First-principles data

MgInF3 [C2/m] / r²SCAN+rVV10 / ∂Eg/∂p -178 meV/GPa / calculated V(dE_g/dV) 3.63 eV / calculated change in the smallest direct energy gap per unit volumetric strain 1.05 eV / bulk modulus of elasticity 20.4 GPa
Ti-Cr-Fe-Ga compound TiCrFeGa [F-43m] / r2SCAN meta-GGA / ∂Eg/∂p -19.6 meV/GPa / calculated V(dE_g/dV) 2.81 eV / calculated change in the smallest direct energy gap per unit volumetric strain 3.03 eV / logarithmic volume derivative of the magnetic moment 1.16 / bulk modulus of elasticity 143 GPa
Ca2AgFeO3Se [P4/nmm] / r2SCAN meta-GGA / ∂Eg/∂p 44.1 meV/GPa / calculated V(dE_g/dV) -4.26 eV / calculated change in the smallest direct energy gap per unit volumetric strain -4.26 eV / logarithmic volume derivative of the magnetic moment 0.16 / bulk modulus of elasticity 96.7 GPa
C10H10LiNO3 [C2] / r²SCAN+rVV10 / ∂Eg/∂p -83.0 meV/GPa / calculated V(dE_g/dV) 1.20 eV / calculated change in the smallest direct energy gap per unit volumetric strain 1.30 eV / bulk modulus of elasticity 14.4 GPa
HgGa4Sb4Se [R3m] / r²SCAN+rVV10 / ∂Eg/∂p 78.9 meV/GPa / calculated V(dE_g/dV) -4.34 eV / calculated change in the smallest direct energy gap per unit volumetric strain -4.34 eV / bulk modulus of elasticity 55.0 GPa
NiAsO3 [P1] / r²SCAN+U / ∂Eg/∂p 1.8 meV/GPa / calculated V(dE_g/dV) -0.16 eV / calculated change in the smallest direct energy gap per unit volumetric strain -1.44 eV / logarithmic volume derivative of the magnetic moment 0.03 / bulk modulus of elasticity 89.5 GPa
Sr2InGaSe5 [Cmc21] / r²SCAN+rVV10 / ∂Eg/∂p -25.0 meV/GPa / calculated V(dE_g/dV) 1.08 eV / calculated change in the smallest direct energy gap per unit volumetric strain 0.43 eV / bulk modulus of elasticity 43.2 GPa
ordered Ba2AuAs0.5P0.5 [P2/m] / r²SCAN+rVV10 / ∂Eg/∂p 9.8 meV/GPa / calculated V(dE_g/dV) -0.28 eV / calculated change in the smallest direct energy gap per unit volumetric strain -0.20 eV / bulk modulus of elasticity 28.9 GPa